Relaxed structures from a DFT study of the N vacancy at the threading edge (a-type) dislocation in GaN (P63mc)

They can include metastable forms and reference structures, such as a clean host or a free molecule. Learned potentials proposed many of the starting structures, and made any amorphous part.

The defect in the dipole's cell (Ga340N339, charge -2, net moment 1 μB), relaxed in r2SCAN:
679
Lattice="27.1075 0 -0.0001 1.6682 27.6389 -0.0003 0 0 10.3674" pbc="T T T"
Ga 19.445 0.144 0.006
Ga 22.791 0.16 0.003
Ga 16.068 0.303 0.007
Ga 26.212 0.357 0.003
Ga 2.515 0.548 0.004
Ga 12.665 0.53 0.005
Ga 5.913 0.718 0.007
Ga 9.273 0.721 0.008
Ga 17.825 2.928 0
Ga 21.127 2.876 0
Ga 24.442 2.932 -0.001
Ga 0.708 3.094 0
Ga 14.477 3.086 -0.001
Ga 4.121 3.297 0.002
Ga 11.072 3.311 0.001
Ga 7.593 3.504 0.018
Ga 9.637 6.197 0.003
Ga 13.767 17.24 -0.001
Ga 4.558 17.332 0
Ga 7.638 17.401 0
Ga 10.719 17.368 0.001
Ga 2.942 20.049 0.001
Ga 15.411 19.974 0.004
Ga 6.064 20.148 0.003
Ga 12.325 20.106 0.004
Ga 9.201 20.167 0.003
Ga 17.309 22.619 0.004
Ga 4.385 22.845 0.001
Ga 14.068 22.798 0.004
Ga 7.618 22.913 0.003
Ga 10.842 22.898 0.004
Ga 22.775 24.966 0.014
Ga 19.336 25.119 0.016
Ga 26.291 25.258 0.004
Ga 15.913 25.4 0.007
Ga 2.587 25.454 0.003
Ga 5.94 25.599 0.003
Ga 9.252 25.649 0.005
Ga 12.559 25.579 0.005
Ga 20.643 22.14 0.099
N 5.48 6.097 1.948
N 9.784 6.174 1.935
N 18.046 8.447 1.945
N 21.161 8.386 1.945
N 24.285 8.418 1.945
N 27.384 8.544 1.944
N 14.97 8.595 1.941
N 3.305 8.765 1.932
N 11.972 8.828 1.923
N 6.184 9.107 1.901
N 9.094 9.146 1.893
N 19.645 11.201 1.934
N 22.704 11.176 1.934
N 16.618 11.346 1.937
N 25.748 11.28 1.936
N 1.645 11.487 1.936
N 13.63 11.561 1.934
N 4.599 11.766 1.926
N 10.675 11.812 1.922
N 7.631 11.91 1.913
N 21.181 13.941 1.915
N 24.198 14.01 1.924
N 18.178 14.09 1.927
N 27.187 14.219 1.933
N 15.203 14.317 1.936
N 3.057 14.468 1.934
N 12.218 14.526 1.934
N 6.095 14.624 1.932
N 9.173 14.642 1.932
N 22.671 16.719 1.9
N 19.719 16.799 1.906
N 25.627 16.932 1.919
N 16.774 17.071 1.93
N 1.502 17.185 1.935
N 4.548 17.347 1.94
N 13.774 17.261 1.939
N 7.635 17.413 1.941
N 10.723 17.383 1.941
N 23.89 19.595 1.904
N 18.545 19.779 1.932
N 26.927 19.881 1.935
N 15.45 19.977 1.947
N 2.925 20.053 1.945
N 12.337 20.111 1.95
N 6.058 20.15 1.948
N 9.202 20.17 1.95
N 24.983 22.493 1.941
N 19.45 0.132 1.976
N 22.794 0.139 1.974
N 16.062 0.29 1.972
N 26.211 0.318 1.967
N 2.509 0.505 1.966
N 12.666 0.495 1.97
N 5.911 0.697 1.975
N 9.268 0.707 1.977
N 17.829 2.911 1.966
N 21.129 2.863 1.965
N 24.439 2.909 1.964
N 0.702 3.058 1.964
N 14.479 3.061 1.965
N 4.106 3.248 1.969
N 11.082 3.268 1.969
N 7.583 3.522 1.996
N 19.527 5.624 1.957
N 22.761 5.616 1.956
N 16.288 5.712 1.956
N 26.015 5.69 1.957
N 2.194 5.848 1.957
N 13.025 5.879 1.955
N 20.624 22.345 2.007
N 17.326 22.6 1.966
N 28.245 22.689 1.951
N 4.381 22.831 1.955
N 14.073 22.786 1.961
N 7.615 22.903 1.958
N 10.842 22.888 1.959
N 22.796 24.963 1.992
N 19.307 25.154 1.98
N 26.295 25.221 1.968
N 2.587 25.418 1.963
N 15.906 25.373 1.97
N 5.938 25.575 1.965
N 9.249 25.631 1.967
N 12.555 25.56 1.968
Ga 22.385 18.555 2.502
Ga 19.999 18.661 2.502
Ga 19.468 1.987 2.595
Ga 22.787 1.996 2.594
Ga 16.116 2.13 2.594
Ga 26.16 2.154 2.595
Ga 2.453 2.341 2.597
Ga 12.728 2.337 2.596
Ga 5.893 2.568 2.599
Ga 9.291 2.587 2.599
Ga 21.14 4.708 2.592
Ga 17.882 4.757 2.592
Ga 24.405 4.754 2.592
Ga 0.601 4.894 2.592
Ga 14.598 4.901 2.589
Ga 3.944 5.085 2.596
Ga 11.26 5.114 2.592
Ga 7.496 5.459 2.623
Ga 19.583 7.467 2.591
Ga 22.732 7.458 2.591
Ga 25.879 7.529 2.591
Ga 16.453 7.553 2.59
Ga 1.884 7.673 2.591
Ga 13.368 7.707 2.585
Ga 4.901 7.877 2.581
Ga 10.388 7.923 2.573
Ga 7.658 8.139 2.644
Ga 21.167 10.222 2.587
Ga 18.089 10.285 2.588
Ga 24.255 10.253 2.588
Ga 15.053 10.436 2.586
Ga 27.315 10.381 2.589
Ga 3.22 10.594 2.586
Ga 12.063 10.652 2.582
Ga 6.163 10.885 2.58
Ga 9.121 10.918 2.575
Ga 19.643 13.03 2.579
Ga 22.704 13.002 2.579
Ga 25.746 13.111 2.583
Ga 16.629 13.185 2.583
Ga 1.641 13.322 2.586
Ga 13.647 13.399 2.585
Ga 4.619 13.576 2.587
Ga 10.665 13.619 2.586
Ga 7.639 13.7 2.586
Ga 21.172 15.755 2.556
Ga 24.193 15.836 2.57
Ga 18.183 15.929 2.57
Ga 27.188 16.052 2.584
Ga 15.22 16.162 2.585
Ga 3.068 16.294 2.588
Ga 6.107 16.438 2.59
Ga 12.218 16.352 2.589
Ga 9.173 16.456 2.591
Ga 25.504 18.741 2.574
Ga 16.938 18.91 2.578
Ga 1.425 19.017 2.584
Ga 13.858 19.095 2.588
Ga 4.517 19.174 2.59
Ga 7.636 19.238 2.592
Ga 10.756 19.21 2.592
Ga 18.941 21.605 2.565
Ga 26.703 21.701 2.587
Ga 15.656 21.807 2.585
Ga 2.799 21.88 2.589
Ga 12.434 21.943 2.592
Ga 6.016 21.982 2.591
Ga 9.226 22.003 2.592
Ga 20.966 24.111 2.585
Ga 24.62 24.297 2.596
Ga 17.55 24.422 2.589
Ga 28.05 24.509 2.591
Ga 14.189 24.621 2.592
Ga 4.299 24.664 2.591
Ga 7.606 24.742 2.593
Ga 10.887 24.728 2.594
Ga 22.78 26.849 2.596
Ga 19.384 26.987 2.591
Ga 26.213 27.054 2.595
Ga 2.519 27.248 2.595
Ga 15.984 27.206 2.596
Ga 5.916 27.421 2.595
Ga 12.596 27.409 2.595
Ga 9.26 27.484 2.596
Ga 23.705 21.3 2.693
N 16.458 7.547 4.536
N 19.585 7.464 4.539
N 22.732 7.457 4.539
N 25.876 7.527 4.537
N 1.875 7.665 4.53
N 13.38 7.693 4.525
N 4.889 7.855 4.516
N 10.397 7.897 4.508
N 7.665 8.135 4.52
N 21.166 10.21 4.53
N 24.259 10.24 4.53
N 18.085 10.269 4.53
N 15.048 10.413 4.528
N 27.323 10.361 4.529
N 3.227 10.572 4.526
N 12.058 10.628 4.523
N 6.158 10.9 4.499
N 9.13 10.941 4.492
N 19.635 13.008 4.518
N 22.709 12.983 4.518
N 25.768 13.083 4.522
N 16.612 13.157 4.524
N 1.662 13.297 4.527
N 13.631 13.373 4.528
N 4.63 13.568 4.52
N 10.659 13.613 4.519
N 7.641 13.697 4.516
N 21.171 15.732 4.493
N 24.238 15.787 4.502
N 18.15 15.887 4.508
N 27.217 16.022 4.522
N 15.199 16.131 4.528
N 3.086 16.277 4.528
N 12.205 16.336 4.53
N 6.114 16.429 4.528
N 9.169 16.448 4.529
N 22.675 18.455 4.453
N 19.746 18.592 4.474
N 25.597 18.723 4.5
N 16.852 18.888 4.52
N 1.46 19.003 4.529
N 13.825 19.08 4.535
N 4.53 19.167 4.536
N 7.636 19.234 4.538
N 10.744 19.203 4.538
N 23.537 21.35 4.536
N 18.876 21.592 4.54
N 26.684 21.708 4.542
N 15.642 21.808 4.549
N 2.797 21.886 4.546
N 12.43 21.946 4.55
N 6.015 21.987 4.547
N 9.224 22.006 4.549
N 19.468 2.017 4.561
N 22.792 2.023 4.559
N 16.115 2.165 4.558
N 26.162 2.188 4.556
N 2.453 2.377 4.56
N 12.726 2.371 4.561
N 5.886 2.563 4.57
N 9.297 2.574 4.57
N 21.142 4.723 4.551
N 17.88 4.774 4.551
N 24.409 4.772 4.55
N 0.609 4.917 4.551
N 14.585 4.922 4.55
N 3.987 5.116 4.563
N 11.207 5.139 4.561
N 7.56 5.327 4.606
N 20.984 24.229 4.566
N 24.62 24.328 4.564
N 17.545 24.462 4.564
N 28.046 24.535 4.555
N 14.187 24.64 4.558
N 4.297 24.682 4.554
N 10.886 24.74 4.556
N 7.604 24.754 4.555
N 22.786 26.888 4.573
N 19.382 27.045 4.563
N 26.216 27.092 4.56
N 15.981 27.244 4.562
N 2.519 27.283 4.558
N 5.913 27.439 4.56
N 12.596 27.426 4.562
N 9.258 27.494 4.563
Ga 9.513 6.212 5.147
Ga 6.213 9.087 5.134
Ga 9.084 9.138 5.127
Ga 24.016 19.605 5.136
Ga 19.445 0.162 5.191
Ga 22.795 0.17 5.188
Ga 16.055 0.329 5.193
Ga 26.212 0.356 5.187
Ga 2.514 0.547 5.188
Ga 12.661 0.534 5.189
Ga 5.91 0.713 5.187
Ga 9.273 0.717 5.186
Ga 17.822 2.934 5.184
Ga 21.129 2.881 5.184
Ga 24.444 2.935 5.183
Ga 0.71 3.094 5.183
Ga 14.469 3.095 5.182
Ga 4.126 3.297 5.183
Ga 11.062 3.317 5.179
Ga 7.591 3.484 5.182
Ga 19.523 5.631 5.181
Ga 22.763 5.625 5.181
Ga 16.272 5.72 5.177
Ga 26.027 5.701 5.179
Ga 2.239 5.863 5.173
Ga 12.965 5.893 5.167
Ga 5.674 6.146 5.168
Ga 18.041 8.438 5.18
Ga 21.16 8.381 5.18
Ga 24.288 8.411 5.18
Ga 27.395 8.528 5.18
Ga 14.958 8.574 5.177
Ga 3.328 8.731 5.178
Ga 11.948 8.783 5.172
Ga 19.639 11.19 5.177
Ga 22.705 11.166 5.178
Ga 16.606 11.325 5.177
Ga 25.76 11.259 5.179
Ga 1.661 11.458 5.177
Ga 13.617 11.529 5.175
Ga 4.612 11.746 5.17
Ga 10.67 11.795 5.168
Ga 7.635 11.89 5.167
Ga 21.177 13.936 5.17
Ga 24.213 13.982 5.173
Ga 18.165 14.068 5.173
Ga 27.205 14.19 5.175
Ga 15.188 14.289 5.176
Ga 3.074 14.446 5.178
Ga 12.208 14.505 5.178
Ga 6.104 14.607 5.178
Ga 9.171 14.625 5.177
Ga 22.693 16.673 5.15
Ga 19.702 16.771 5.151
Ga 25.647 16.909 5.169
Ga 16.762 17.049 5.175
Ga 1.518 17.166 5.178
Ga 13.765 17.243 5.182
Ga 4.558 17.334 5.182
Ga 7.638 17.402 5.183
Ga 10.719 17.369 5.184
Ga 18.433 19.777 5.179
Ga 26.969 19.875 5.172
Ga 2.939 20.048 5.181
Ga 15.415 19.97 5.183
Ga 6.063 20.148 5.184
Ga 12.327 20.106 5.185
Ga 9.201 20.167 5.185
Ga 24.929 22.49 5.161
Ga 17.313 22.626 5.196
Ga 28.231 22.701 5.176
Ga 4.378 22.843 5.184
Ga 14.078 22.798 5.188
Ga 7.617 22.913 5.186
Ga 10.846 22.897 5.187
Ga 22.785 25.006 5.206
Ga 19.295 25.218 5.214
Ga 26.285 25.256 5.19
Ga 15.908 25.404 5.192
Ga 2.584 25.451 5.187
Ga 5.938 25.597 5.186
Ga 9.251 25.647 5.187
Ga 12.56 25.578 5.188
Ga 20.409 22.535 5.301
Ga 21.253 19.241 5.353
N 9.126 9.2 7.049
N 17.825 2.914 7.15
N 21.129 2.864 7.149
N 24.442 2.91 7.148
N 0.71 3.062 7.147
N 14.469 3.067 7.148
N 11.062 3.272 7.149
N 19.523 5.625 7.141
N 22.764 5.616 7.141
N 16.27 5.713 7.141
N 26.028 5.689 7.142
N 2.239 5.85 7.143
N 12.967 5.883 7.139
N 9.548 6.158 7.142
N 18.041 8.446 7.129
N 21.16 8.385 7.129
N 24.287 8.416 7.129
N 27.394 8.539 7.128
N 14.956 8.59 7.126
N 3.323 8.754 7.118
N 11.944 8.808 7.111
N 6.15 9.158 7.056
N 19.644 11.201 7.118
N 22.703 11.175 7.118
N 16.615 11.342 7.12
N 25.751 11.272 7.12
N 1.647 11.479 7.119
N 13.626 11.553 7.118
N 4.583 11.783 7.103
N 10.69 11.829 7.1
N 7.631 11.922 7.098
N 21.181 13.948 7.101
N 24.206 13.995 7.107
N 18.175 14.085 7.11
N 27.193 14.206 7.115
N 15.2 14.31 7.118
N 3.054 14.471 7.117
N 12.223 14.529 7.117
N 6.094 14.628 7.115
N 9.176 14.646 7.115
N 22.693 16.687 7.075
N 19.711 16.793 7.081
N 25.651 16.912 7.104
N 16.763 17.066 7.116
N 1.512 17.185 7.119
N 4.552 17.349 7.123
N 13.768 17.262 7.123
N 7.636 17.414 7.124
N 10.721 17.384 7.125
N 21.262 19.523 7.144
N 24.079 19.562 7.054
N 18.392 19.801 7.104
N 26.999 19.889 7.116
N 15.389 19.987 7.124
N 2.952 20.058 7.125
N 12.315 20.114 7.131
N 6.066 20.153 7.13
N 9.197 20.172 7.132
N 20.493 22.429 7.124
N 25.012 22.501 7.107
N 17.293 22.615 7.14
N 28.26 22.698 7.129
N 4.386 22.834 7.137
N 14.06 22.792 7.141
N 7.615 22.904 7.14
N 10.838 22.89 7.141
N 2.59 25.423 7.146
N 5.938 25.575 7.148
N 19.448 0.136 7.16
N 22.794 0.141 7.158
N 16.056 0.301 7.157
N 26.213 0.322 7.15
N 2.514 0.512 7.151
N 12.66 0.503 7.154
N 5.91 0.686 7.157
N 9.271 0.689 7.158
N 4.127 3.256 7.151
N 7.595 3.462 7.17
N 5.653 6.115 7.155
N 22.795 24.962 7.179
N 19.295 25.182 7.175
N 26.297 25.224 7.153
N 15.898 25.382 7.153
N 9.248 25.627 7.15
N 12.554 25.558 7.15
Ga 19.467 1.99 7.78
Ga 22.787 1.997 7.779
Ga 16.111 2.138 7.781
Ga 26.164 2.158 7.778
Ga 2.461 2.35 7.781
Ga 12.721 2.345 7.78
Ga 5.895 2.546 7.789
Ga 9.297 2.553 7.788
Ga 21.139 4.709 7.776
Ga 17.874 4.759 7.775
Ga 24.411 4.755 7.775
Ga 0.622 4.897 7.774
Ga 14.571 4.906 7.771
Ga 4.008 5.094 7.771
Ga 11.189 5.117 7.758
Ga 7.582 5.329 7.83
Ga 19.58 7.467 7.775
Ga 22.733 7.458 7.775
Ga 25.884 7.528 7.775
Ga 16.445 7.553 7.774
Ga 1.896 7.672 7.776
Ga 13.351 7.705 7.771
Ga 4.93 7.882 7.771
Ga 10.342 7.919 7.756
Ga 21.166 10.222 7.771
Ga 18.088 10.285 7.772
Ga 24.254 10.252 7.773
Ga 15.051 10.432 7.771
Ga 27.318 10.376 7.774
Ga 3.221 10.589 7.769
Ga 12.058 10.644 7.764
Ga 6.14 10.938 7.769
Ga 9.142 10.97 7.768
Ga 19.644 13.03 7.765
Ga 22.703 13.001 7.765
Ga 25.753 13.1 7.77
Ga 16.626 13.181 7.769
Ga 1.647 13.314 7.769
Ga 13.644 13.394 7.768
Ga 4.614 13.589 7.773
Ga 10.671 13.631 7.772
Ga 7.64 13.713 7.771
Ga 21.173 15.764 7.751
Ga 24.218 15.808 7.763
Ga 18.172 15.916 7.763
Ga 27.207 16.035 7.767
Ga 15.211 16.153 7.769
Ga 3.075 16.294 7.773
Ga 6.11 16.441 7.775
Ga 12.216 16.352 7.775
Ga 9.173 16.459 7.775
Ga 22.672 18.478 7.755
Ga 19.745 18.618 7.755
Ga 25.623 18.721 7.77
Ga 16.842 18.911 7.774
Ga 1.471 19.016 7.772
Ga 13.822 19.095 7.777
Ga 4.532 19.175 7.775
Ga 7.637 19.239 7.776
Ga 10.745 19.211 7.777
Ga 18.882 21.591 7.777
Ga 26.732 21.705 7.769
Ga 15.635 21.811 7.774
Ga 2.809 21.883 7.771
Ga 12.426 21.945 7.775
Ga 6.019 21.983 7.774
Ga 9.224 22.004 7.776
Ga 20.963 24.119 7.825
Ga 24.625 24.29 7.785
Ga 17.541 24.428 7.78
Ga 28.054 24.514 7.775
Ga 14.186 24.623 7.778
Ga 4.301 24.665 7.775
Ga 7.605 24.741 7.777
Ga 10.886 24.728 7.777
Ga 22.779 26.85 7.784
Ga 19.38 27.002 7.793
Ga 26.214 27.056 7.779
Ga 15.98 27.213 7.782
Ga 2.522 27.253 7.778
Ga 5.915 27.418 7.779
Ga 12.597 27.404 7.78
Ga 9.26 27.477 7.78
Ga 7.65 8.457 7.873
Ga 23.813 21.237 7.852
N 19.468 2.006 9.746
N 22.79 2.017 9.744
N 16.121 2.15 9.744
N 26.161 2.188 9.739
N 2.452 2.378 9.742
N 12.731 2.368 9.744
N 21.141 4.719 9.734
N 17.882 4.769 9.733
N 24.407 4.77 9.733
N 0.607 4.917 9.73
N 14.593 4.915 9.729
N 3.979 5.112 9.727
N 11.232 5.127 9.716
N 16.46 7.545 9.719
N 19.585 7.463 9.722
N 22.732 7.457 9.722
N 25.874 7.527 9.72
N 1.872 7.665 9.714
N 13.383 7.691 9.71
N 4.886 7.859 9.696
N 10.399 7.9 9.679
N 7.653 8.162 9.659
N 21.166 10.21 9.714
N 24.258 10.241 9.714
N 18.086 10.269 9.714
N 15.049 10.414 9.713
N 27.32 10.364 9.714
N 3.226 10.574 9.708
N 12.058 10.629 9.702
N 6.155 10.893 9.688
N 9.13 10.926 9.684
N 19.636 13.01 9.702
N 22.708 12.985 9.701
N 25.761 13.09 9.708
N 16.615 13.159 9.709
N 1.661 13.297 9.71
N 13.631 13.372 9.71
N 4.63 13.566 9.706
N 10.658 13.608 9.704
N 7.641 13.693 9.7
N 21.172 15.738 9.677
N 24.213 15.808 9.693
N 18.166 15.894 9.697
N 27.215 16.019 9.706
N 15.198 16.127 9.711
N 3.086 16.276 9.713
N 12.205 16.333 9.715
N 6.115 16.427 9.713
N 9.169 16.445 9.713
N 22.64 18.496 9.671
N 19.758 18.589 9.674
N 25.602 18.717 9.705
N 16.838 18.878 9.718
N 1.466 19.002 9.718
N 13.819 19.078 9.724
N 4.532 19.166 9.722
N 7.636 19.232 9.723
N 10.742 19.201 9.724
N 23.681 21.335 9.67
N 18.784 21.587 9.726
N 26.728 21.712 9.726
N 15.614 21.809 9.735
N 2.812 21.886 9.729
N 12.42 21.946 9.733
N 6.019 21.987 9.731
N 9.222 22.006 9.732
N 17.54 24.457 9.749
N 28.054 24.538 9.74
N 14.184 24.642 9.744
N 4.3 24.684 9.739
N 10.884 24.741 9.741
N 7.605 24.756 9.74
N 26.218 27.094 9.743
N 15.983 27.241 9.746
N 2.521 27.285 9.741
N 5.914 27.442 9.745
N 12.595 27.427 9.748
N 9.259 27.497 9.747
N 5.887 2.569 9.758
N 9.3 2.578 9.76
N 7.57 5.346 9.78
N 21.011 24.094 9.79
N 24.637 24.325 9.75
N 22.784 26.868 9.758
N 19.396 26.997 9.76
Ga 21.251 19.769 10.069
Ga 24.015 19.606 10.346
Ga 24.981 22.494 10.346
Ga 19.524 5.63 10.364
Ga 22.762 5.624 10.364
Ga 16.277 5.718 10.36
Ga 26.024 5.701 10.361
Ga 2.23 5.862 10.355
Ga 12.987 5.887 10.352
Ga 5.624 6.136 10.356
Ga 18.042 8.438 10.363
Ga 21.16 8.382 10.364
Ga 24.287 8.412 10.364
Ga 27.392 8.53 10.365
Ga 14.962 8.575 10.362
Ga 3.321 8.734 10.362
Ga 11.954 8.787 10.354
Ga 6.2 9.08 10.359
Ga 9.087 9.118 10.352
Ga 19.64 11.192 10.361
Ga 22.704 11.168 10.361
Ga 16.608 11.327 10.362
Ga 25.757 11.264 10.363
Ga 1.66 11.459 10.362
Ga 13.617 11.53 10.359
Ga 4.611 11.745 10.363
Ga 10.669 11.79 10.36
Ga 7.635 11.885 10.356
Ga 21.177 13.943 10.351
Ga 24.203 13.998 10.358
Ga 18.17 14.077 10.358
Ga 27.204 14.19 10.361
Ga 15.189 14.288 10.36
Ga 3.073 14.445 10.364
Ga 12.208 14.503 10.364
Ga 6.105 14.605 10.364
Ga 9.171 14.623 10.364
Ga 22.66 16.722 10.354
Ga 19.725 16.806 10.351
Ga 25.643 16.903 10.355
Ga 16.766 17.042 10.358
Ga 1.516 17.163 10.363
Ga 18.434 19.775 10.357
Ga 26.973 19.878 10.359
Ga 28.253 22.705 10.364
